- NbRhNi in Amm2, (100) surface, 13.5 Å film: MS0 DOS within ~0.2 eV of E_F 0.640 states/eV per atom